Calculated properties

[DFT-r2SCAN] cubic niobium monocarbide (Fm-3m, No. 225), vacancy-assisted Cu migration, occupying the C lattice site, associated with a missing C atom (remark: this method missed its lab check): Q at fixed vacancy concentration = 2.69 eV